Computed values

| Formula | Space group | Method | Remark | Formation energy per atom [eV/atom] | measured |
|---|---|---|---|---|---|
| RbKCs2Te2Se4 | Cm, No. 8 | PET-OMAD-S (machine-learned potential) | - | -0.8 | - |
| NiPt5Fe4 | P4/mmm, No. 123 | HSE06 | doubtful: it includes the strain energy of another functional's geometry | -0.5 | - |
| InGaAl4SbAs5 | Cm | PBEsol | - | -0.3 | - |
| HgCs2Te2 | Ibam, No. 72 | r2SCAN | - | -1.0 | - |
| In2Pd3As | Cmc2_1, No. 36 | SevenNet-l3i5 (machine-learned potential) | - | -0.5 | - |
| Bi3Sn2Au4 | C2/m, No. 12 | PET-OMat-S (machine-learned potential) | doubtful: it relaxed to a cell whose proportions differ from the given one's by over 8% | -0.1 | - |
| NiY6Ge2 | P-62m, No. 189 | LAK | doubtful: it includes the strain energy of another functional's geometry | -0.5 | - |
| RuN2 | Pnnm | optPBE-vdW | - | 0.2 | - |
| WCaBaO3F4 | Cc, No. 9 | LDA | doubtful: it includes the strain energy of another functional's geometry | -3.7 | - |
| ZrSHCl | R3m, No. 160 | PET-OMat-S+D3(BJ) (machine-learned potential) | - | -1.5 | - |
| corundum-type In2O3 | R-3c, No. 167 | PBEsol+D3 | doubtful: it includes the strain energy of another functional's geometry | -1.7 | formation enthalpy -925.92 kJ/mol (α, 298 K) |
| ordered RuAl1.5Ga0.5 | C2, No. 5 | TM | - | -0.7 | - |
| Ti2HfTe4Se2 | C2/c, No. 15 | HSE06+D3(BJ) | doubtful: it includes the strain energy of another functional's geometry | -1.0 | - |
| W2Nb3TaHf2Si4 | Pm, No. 6 | PET-OMAD-S (machine-learned potential) | - | -0.5 | - |
| Al4Pt2Ti | R-3m, No. 166 | PET-OMat-S (machine-learned potential) | - | -0.9 | - |
| Zn2Sr | P6_3/mmc, No. 194 | HSE06 | doubtful: it includes the strain energy of another functional's geometry | -0.2 | - |
| Sc4C2SSe | P-6m2, No. 187 | r²SCAN+SOC | doubtful: it includes the strain energy of another functional's geometry | -1.5 | - |
| Zn6Mg2Cs2As3P3 | C2, No. 5 | SevenNet-l3i5 (machine-learned potential) | - | -0.4 | - |
| Ta5Mo2 | C2/m | PET-OMat-S (machine-learned potential) | - | -0.1 | - |
| Zn3MgS3Te | Pm, No. 6 | HSE06 | doubtful: it includes the strain energy of another functional's geometry | -1.0 | - |
| SnAuNiSb | P3m1, No. 156 | optB86b-vdW | doubtful: it includes the strain energy of another functional's geometry | -0.2 | - |
| Ni4TiZrHfAs4 | Pm, No. 6 | HSE06 | doubtful: it includes the strain energy of another functional's geometry | -0.9 | - |
| Ni9Fe2Mn | Cmmm, No. 65 | PBEsol | - | -0.1 | - |
| Al5Cu2Ru2Ni | Cm, No. 8 | PBEsol | - | -0.3 | - |